MS1 predicts that Co4CuAl3 (space group No. 99) has a D(E) averaged from about 0.2 eV below to about 0.2 eV above EF of 0.340 states/eV per atom, a spin polarization ratio near the Fermi energy of -3.89 % and a maximum local spin moment of 1.940 μB.
OFR2 gives Fe2PtNiSi4 (space group Amm2) a D(E) averaged from about 0.2 eV below to about 0.2 eV above EF of 0.465 states/eV per atom, a spin polarization ratio near the Fermi energy of -49.52 % and a maximum local spin moment of 1.351 μB.
r2SCAN gives TiNiCu2 (space group No. 11) a D(E) averaged from about 0.2 eV below to about 0.2 eV above EF of 0.599 states/eV per atom, a Hill shear modulus of 47.62 GPa, an E_VRH of 130.2 GPa, an energy per atom referenced to the P4/nmm structure of 42.69 meV atom⁻¹, a polycrystalline Poisson's ratio ν (Hill average) of 0.368 and an isotropic aggregate VP of 5.386 km/s.
TM predicts that Mg2Au2AsSb (space group P3m1) has a D(E) averaged from about 0.2 eV below to about 0.2 eV above EF of 0.219 states/eV per atom.
optPBE-vdW gives NiZn2Cu4 (space group R3m) (on the lattice of NiAg2Cu4) a D(E) averaged from about 0.2 eV below to about 0.2 eV above EF of 0.459 states/eV per atom.
r2SCAN+rVV10 gives KFe2S2 (space group No. 139) a D(E) averaged from about 0.2 eV below to about 0.2 eV above EF of 0.351 states/eV per atom.
GAM predicts that Au3PS4 (space group No. 215) has a D(E) averaged from about 0.2 eV below to about 0.2 eV above EF of 0.060 states/eV per atom.
LDA predicts that ZnGa2HfO6 (space group P-6m2) has a D(E) averaged from about 0.2 eV below to about 0.2 eV above EF of 0.111 states/eV per atom.
r2SCAN predicts that Fe2Co3Mn4 (space group No. 12) (on the lattice of Fe2Co3Pt4) has a D(E) averaged from about 0.2 eV below to about 0.2 eV above EF of 0.635 states/eV per atom, a spin polarization ratio near the Fermi energy of -49.53 % and a maximum local spin moment of 3.871 μB.
OFR2 predicts that Sr2Pd4ZnGe3 (space group No. 115) has a D(E) averaged from about 0.2 eV below to about 0.2 eV above EF of 0.503 states/eV per atom.
PBEsol predicts that NdZnAl (space group No. 189) has a D(E) averaged from about 0.2 eV below to about 0.2 eV above EF of 1.805 states/eV per atom, a spin polarization ratio near the Fermi energy of 69.62 % and a maximum local spin moment of 3.150 μB.
r2SCAN+SOC predicts that MoNiAg2Al6 (space group No. 38) (at 6 GPa) has a D(E) averaged from about 0.2 eV below to about 0.2 eV above EF of 0.279 states/eV per atom.
PBEsol gives B2 CaCd (space group No. 221) a D(E) averaged from about 0.2 eV below to about 0.2 eV above EF of 0.641 states/eV per atom, a mean Fermi speed of 7.039 10⁵ m/s and an energy per atom referenced to the Pnma structure of -49.30 meV atom⁻¹.
PBEsol predicts that Ta3Ru4Cu (space group No. 47) has a D(E) averaged from about 0.2 eV below to about 0.2 eV above EF of 0.360 states/eV per atom.
r2SCAN+SOC gives CaCrBr6 (space group R-3) a D(E) averaged from about 0.2 eV below to about 0.2 eV above EF of 0.650 states/eV per atom, a maximum local spin moment of 2.921 μB and a magnitude of the largest atomic orbital magnetic moment of 0.013 μB.
BEEF-vdW gives Zr3NiGe2Si2 (space group Pmm2) (at 10 GPa) a D(E) averaged from about 0.2 eV below to about 0.2 eV above EF of 0.391 states/eV per atom.